Computed values

Crystal & System & Functional & Remark & Ionisation energy (from the bulk band edge, face with the higher vacuum level) [eV] & Ionisation energy (from the bulk band edge, face with the lower vacuum level) [eV] \\
\hline
slab model of the antipolar orthorhombic Pbca Hf$_{0.5}$Zr$_{0.5}$O$_2$ (211) surface (free-standing, 5 cation layers) & indexed with a = 10.0 Å, b = 5.2 Å, c = 5.1 Å, Hf and Zr on alternating planes, each surface with 4 NH in place of O per 90 Å² & r²SCAN+rVV10 & the same calculation in HSE06 missed its lab check; sensitive to the arrangement of H; the k-mesh can miss a band edge & 6.59 & 6.55 \\